Q: What does rev-vdW-DF2 give for gaseous Ru(C9H12)(C10H8) (C9H12 has SMILES C1=CC2CC=CC(C1)C2, C10H8 has SMILES c1ccc2ccccc2c1) (from the crystal with space group P-1, 2 formula units per primitive cell)?
A: The dipole moment magnitude is 1.20 D, the lowest harmonic frequency ω_min is 47 cm-1 and the average Ru-C bond distance is 2.223 Å.

Q: What does ωB97X-D3(BJ) give for gaseous MoH(NH2)Cl4 (remark: a species has a lower, rearranged form)?
A: The magnitude of the dipole moment is 2.25 D.

Q: What does ωB97X-D3(BJ) give for gaseous RhH(acac)(NH2)(CO) (acac: acetylacetonate) (remark: a species has a lower, rearranged form)?
A: The magnitude of the dipole moment is 2.56 D.

Task: estimate the ωB97M-V without VV10//ωB97X-D3(BJ) result for gaseous FeCp2 (name: bis(cyclopentadienyl)iron).
Answer: permanent electric dipole moment 0.00 D and mean static electronic polarisability 18.0 Å^3

Task: estimate the ωB97X-D3(BJ) result for gaseous Sn(SiClF2)Cl3.
Answer: magnitude of the dipole moment 1.81 D

Task: estimate the PBE0-D3(BJ) result for gaseous AlMe2Cl(thf) (thf: tetrahydrofuran).
Answer: total dipole moment 5.86 D, E_HOMO -7.06 eV, calculated E_LUMO − E_HOMO 6.58 eV, ZPVE 505.8 kJ/mol, standard absolute molar entropy, 298 K 469 J/(mol K) and ω of the strongest IR band (harmonic) 727 cm-1

Q: What does PBE0-D3(BJ) give for gaseous Al(CH3CH(CH2)CH3)2(iPr-amd) (iPr-amd: N,N'-diisopropylacetamidinate)?
A: The dipole moment (magnitude) is 3.75 D, the E_HOMO is -6.25 eV, the calculated frontier orbital energy gap is 5.82 eV, the zero-point vibrational energy is 1280.1 kJ/mol and the S⦵ at 298 K is 709 J/(mol K).

Q: What does PBE0-D3(BJ) give for gaseous Ti(iBu)(OMe)3?
A: The total dipole moment is 1.67 D, the E_HOMO is -6.69 eV, the calculated E_LUMO − E_HOMO is 6.15 eV, the ZPVE is 645.0 kJ/mol, the standard absolute molar entropy, 298 K is 573 J/(mol K) and the ω of the strongest IR band (harmonic) is 1206 cm-1.

Task: estimate the ωB97M-V without VV10//ωB97X-D3(BJ) result for gaseous WF5Cl (name: chloropentafluorotungsten).
Answer: permanent electric dipole moment 0.85 D

Q: What does scalar-relativistic r2SCAN give for an isolated pair of neutral Cd and Te atoms (lowest electronic state found, positive if the Te end is positive)?
A: The μ at 0.35 Å separation is -2.07 D, the μ at 0.4 Å separation is -2.36 D, the μ at 0.45 Å separation is -2.68 D, the μ at 0.5 Å separation is -0.70 D, the μ at 0.6 Å separation is -0.69 D and the μ at 0.7 Å separation is 0.55 D.

Task: estimate the scalar-relativistic r2SCAN result for an isolated pair of neutral Mn and Hg atoms (lowest electronic state found, positive if the Hg end is positive).
Answer: μ at 0.7 Å separation 0.86 D, μ at 0.8 Å separation 1.34 D, μ at 0.9 Å separation 1.68 D, μ at 1 Å separation 1.72 D, μ at 1.1 Å separation 1.28 D and μ at 1.2 Å separation -0.49 D

Task: estimate the scalar-relativistic r2SCAN result for a free pair of neutral molybdenum and hafnium atoms (lowest electronic state found, positive if the Hf end is positive).
Answer: μ at 0.8 Å separation 0.10 D, μ at 0.9 Å separation -0.37 D, μ at 1 Å separation -0.63 D, μ at 1.1 Å separation -0.60 D, μ at 1.2 Å separation -0.38 D and μ at 1.3 Å separation -0.04 D

Task: estimate the ωB97X-D3(BJ) result for gaseous Ta(SiHCl2)Br4.
Answer: magnitude of the dipole moment 0.87 D

Task: estimate the ωB97M-V without VV10//ωB97X-D3(BJ) result for gaseous Mo(CO)3(CNMe) (name: tricarbonyl(methyl isocyanide)molybdenum).
Answer: permanent electric dipole moment 8.29 D

Q: What does PBE0-D3(BJ) give for gaseous [TiBr4]2?
A: The total dipole moment is 0.00 D, the E_HOMO is -8.63 eV, the calculated E_LUMO − E_HOMO is 4.98 eV, the ZPVE is 22.8 kJ/mol, the standard absolute molar entropy, 298 K is 620 J/(mol K) and the ω of the strongest IR band (harmonic) is 401 cm-1.

Task: estimate the ωB97M-V without VV10//ωB97X-D3(BJ) result for gaseous SnH (name: tin monohydride).
Answer: permanent electric dipole moment 0.53 D

Task: estimate the ωB97M-V without VV10//ωB97X-D3(BJ) result for gaseous MnF (name: manganese monofluoride).
Answer: permanent electric dipole moment 2.53 D

Q: What does PBE0-D3(BJ) give for gaseous ZrCl2(OiPr)2?
A: The total dipole moment is 4.78 D, the E_HOMO is -8.42 eV, the calculated E_LUMO − E_HOMO is 7.48 eV, the ZPVE is 521.4 kJ/mol, the standard absolute molar entropy, 298 K is 558 J/(mol K) and the ω of the strongest IR band (harmonic) is 1168 cm-1.

Q: What does scalar-relativistic r2SCAN give for an isolated pair of neutral Si and K atoms (lowest electronic state found, positive if the K end is positive)?
A: The μ at 1 Å separation is 4.45 D, the μ at 1.1 Å separation is 4.76 D, the μ at 1.2 Å separation is 5.10 D, the μ at 1.3 Å separation is 5.44 D, the μ at 1.4 Å separation is 5.74 D and the μ at 1.5 Å separation is 5.98 D.

Task: estimate the ωB97M-V without VV10//ωB97X-D3(BJ) result for gaseous Bi(SiH3)3 (name: tris(silyl)bismuth).
Answer: permanent electric dipole moment 0.84 D

Q: What does PBE0-D3(BJ) give for gaseous Sn(OH)?
A: The total dipole moment is 1.52 D, the E_HOMO is -4.66 eV, the calculated E_LUMO − E_HOMO is 2.07 eV, the ZPVE is 31.2 kJ/mol, the standard absolute molar entropy, 298 K is 260 J/(mol K) and the ω of the strongest IR band (harmonic) is 593 cm-1.

Q: What does scalar-relativistic r2SCAN give for a free pair of neutral sulfur and iridium atoms (lowest electronic state found, positive if the Ir end is positive)?
A: The μ at 1.3 Å separation is 0.11 D, the μ at 1.4 Å separation is 0.29 D, the μ at 1.5 Å separation is 0.39 D, the μ at 1.6 Å separation is 0.47 D, the μ at 1.8 Å separation is 1.56 D and the μ at 2 Å separation is 1.91 D.

Task: estimate the scalar-relativistic r2SCAN result for a free pair of neutral boron and gallium atoms (lowest electronic state found, positive if the Ga end is positive).
Answer: μ at 1.4 Å separation 0.76 D, μ at 1.5 Å separation 0.80 D, μ at 1.6 Å separation 0.90 D and μ at 1.8 Å separation 1.16 D

Task: estimate the PBE0-D3(BJ) result for gaseous YCp3(CO).
Answer: total dipole moment 0.68 D, E_HOMO -5.61 eV, calculated E_LUMO − E_HOMO 4.11 eV, ZPVE 680.8 kJ/mol, standard absolute molar entropy, 298 K 541 J/(mol K) and ω of the strongest IR band (harmonic) 792 cm-1

Task: estimate the PBE0-D3(BJ) result for gaseous LaCp2I.
Answer: total dipole moment 4.28 D, E_HOMO -6.57 eV, calculated E_LUMO − E_HOMO 4.74 eV, ZPVE 439.6 kJ/mol, standard absolute molar entropy, 298 K 490 J/(mol K) and ω of the strongest IR band (harmonic) 795 cm-1

Task: estimate the ωB97M-V without VV10//ωB97X-D3(BJ) result for gaseous MoCp2F2 (name: bis(cyclopentadienyl)difluoromolybdenum).
Answer: permanent electric dipole moment 5.36 D

Q: What does scalar-relativistic r2SCAN give for a free pair of neutral vanadium and lead atoms (lowest electronic state found, positive if the Pb end is positive)?
A: The μ at 1.3 Å separation is -2.36 D, the μ at 1.4 Å separation is -2.77 D, the μ at 1.5 Å separation is -2.82 D, the μ at 1.6 Å separation is -2.63 D, the μ at 1.8 Å separation is -1.84 D and the μ at 2 Å separation is -2.36 D.

Task: estimate the ωB97M-V without VV10//ωB97X-D3(BJ) result for gaseous OsOCl4 (name: tetrachlorooxoosmium).
Answer: permanent electric dipole moment 0.80 D

Task: estimate the ωB97M-V without VV10//ωB97X-D3(BJ) result for gaseous WHF2 (name: difluorohydridotungsten) (remark: a ground state's spin is unsure).
Answer: permanent electric dipole moment 0.49 D

Q: What does ωB97M-V without VV10//ωB97X-D3(BJ) give for gaseous NbBr4 (name: niobium tetrabromide)?
A: The permanent electric dipole moment is 0.00 D.

Task: estimate the rev-vdW-DF2 result for gaseous Cu2(C6H8)(hfac)2 (C6H8 has SMILES C=CC#CCC) (from the crystal with space group Aea2, 4 formula units per primitive cell, an ordered model of a disordered crystal).
Answer: dipole moment magnitude 6.09 D, average Cu-O bond distance 1.935 Å and average Cu-C bond distance 1.968 Å

Q: What does PBE0-D3(BJ) give for gaseous ReO3(OH)?
A: The total dipole moment is 3.23 D, the E_HOMO is -9.75 eV, the calculated E_LUMO − E_HOMO is 6.86 eV, the ZPVE is 61.0 kJ/mol, the standard absolute molar entropy, 298 K is 331 J/(mol K) and the ω of the strongest IR band (harmonic) is 1030 cm-1.